{"compound": "corundum (alumina)", "system": "point defect Ta(i), lowest-energy configuration for each charge state", "method": "HSE06", "remark": "the same atoms are lower as another defect; a doubtful state; not checked against measurements", "charge-state transition level (4+/3+) referenced to the VBM [eV]": 3.85, "pressure coefficient of the (+4/+3) charge transition level with respect to the valence band edge [meV/GPa]": 3, "pressure derivative of the (+4/+3) level depth below the conduction-band minimum [meV/GPa]": 49}
{"compound": "AlSe/SnS2 bilayer with AlSe in the GaSe structure on top, antiparallel, AbC BaaB stacking", "system": "site order bottom to top, uppercase = anion, coherently strained layers", "method": "rev-vdW-DF2", "remark": "not checked against measurements", "electrostatic potential difference (vacuum above minus vacuum below) [mV]": 99.2, "interlayer C-mode frequency (rigid-layer approximation) [cm-1]": 16.3, "interlayer breathing mode frequency in the rigid-layer approximation [cm-1]": 31.0}
{"compound": "near-interface V_O plus H for Al2O3 on Ga-terminated GaAs(001)", "system": "0.1 Å into the amorphous Al2O3 from interface 1, the upper cation-terminated (001) face of GaAs against Al2O3", "method": "HISS", "remark": "one site in one model; includes a wider rearrangement of the stack; its depth differs with its charge; the same calculation in HSE06 missed its lab check", "defect transition level (+3/+1) above E_V of GaAs [eV]": 1.32}
{"compound": "a-In–Ga–Zn–O with cation ratio In:Ga:Zn = 3:2:1", "system": "H atom (of a hydroxyl; nearest O at 0.984 and 1.80 Å; its O has Ga at 1.99 Å (which has 5 O), Ga at 2.04 Å (6 O)) at interstitial H (charge -1; as a hydroxyl; nearest metals Zn at 2.4 Å, Ga at 2.4 Å, Ga at 2.5 Å, Ga at 2.7 Å and In at 2.9 Å)", "method": "LAK on r2SCAN geometries", "remark": "such values missed their lab check, which had only other elements; a learned potential made the glass; metals trap two of the electrons, and in HSE06 such forms are almost never as stable as charge +1; includes a lasting rearrangement of the glass", "nuclear quadrupole coupling constant C_Q of ²H [MHz]": 0.226, "asymmetry η_Q of the quadrupole coupling tensor": 0.01}
{"compound": "reactant complex of the gas-phase ligand exchange BHBr2 + BH3 → BH2Br + BH2Br", "system": "spin singlet", "method": "r2SCAN-D4//ωB97X-D3(BJ)", "remark": "not checked against measurements", "relative enthalpy at 298 K (vs. separated reactants) [kJ/mol]": -118.2}
{"compound": "cubic cadmium telluride", "system": "point defect F(Te), net magnetization 1 μB (q = 0), 0 μB (q = -1)", "method": "HISS", "remark": "one charge is never the lowest (negative U); it has rearranged away from the named sites; such values missed their lab check", "ΔE_rel at q = 0, initial geometry q = -1 [eV]": 0.64, "ΔE_rel at q = -1, initial geometry q = 0 [eV]": 0.96}
{"compound": "gas-phase ion-pair formation e⁻ + V(SMe)4 → V(SMe)3⁺ (rearranged) + SMe⁻ + e⁻", "method": "B2GP-PLYP-D3(BJ)//ωB97X-D3(BJ)", "remark": "not checked against measurements; spin-contaminated", "thermochemical threshold at 0 K [eV]": 8.47}
{"compound": "bare silicon (100) surface with p(2×2) buckled dimers", "system": "reaction Si(OEt)4 → Si(OEt)3* + OEt* (dissociative adsorption), simulation cell of area 1.18 nm²", "method": "r2SCAN+rVV10", "remark": "not checked against measurements", "adsorption energy E_ads of the reactant (negative = exothermic) [eV]": -1.68, "relative energy of the product (non-interacting reactants taken as zero) [eV]": -2.73, "reaction energy from the separated reactants to the product, at the best site found [eV]": -2.82}
{"compound": "a shorted capacitor of polar (Pca21) Hf0.5Zr0.5O2 (001) between W(110) electrodes", "system": "8 cation planes thick, ordered alloy, bcc W strained to fit the film, single domain, polarization counted from cubic fluorite, with Sn in place of all the outermost cations at its top interface, at the bottom electrode", "method": "PBEsol on r2SCAN+rVV10 geometries", "remark": "the same calculation in r2SCAN+rVV10 missed its lab check; an interface reacted; includes any change in the interface's bonding", "ΔΦ_B for electrons (P away from electrode − P toward electrode) [eV]": -0.27}
{"compound": "transition structure for gas-phase silyl-group transfer between SnCl2 and Si2Cl6 to form Sn(SiCl3)Cl and SiCl4", "system": "on the singlet potential energy surface", "method": "ωB97X-D3(BJ)", "modulus of the imaginary frequency ω‡ [cm-1]": 126, "additional inter-reactant Sn–Cl bond distance [Å]": 2.69, "MBO(Sn–Cl) for the additional bond between reactants 1 and 2": 0.42, "Hirshfeld group charge Q of the atoms originating from the first reactant [e]": 0.18}
{"compound": "uncovered (110) surface of SnO2 with the rutile structure", "system": "ordered monolayer of the phosphonic acid C6H6F9O3P (R-PO(OH)2 → RPO3H* + H*, R = 1H,1H,2H,2H-perfluorohexyl, H* on a surface anion), grafting density 1.86 molecules/nm², 2 per simulation cell", "method": "BEEF-vdW on rev-vdW-DF2 geometries", "remark": "this kind of calculation missed its lab check; sensitive to the slab's thickness; such changes were mostly too negative; protons moved, so the layer isn't quite the equation's product", "work function change upon coating (vacuum level shift, no band bending) [eV]": 0.01}
{"compound": "gaseous GeH(CF3)", "system": "name: hydrido(trifluoromethyl)germanium", "method": "binary-encounter-Bethe (BEB) theory on Hartree-Fock orbitals with an ωB97M-V threshold", "remark": "this method missed its lab check", "maximum total electron ionization cross section σ_max [Å²]": 7.69}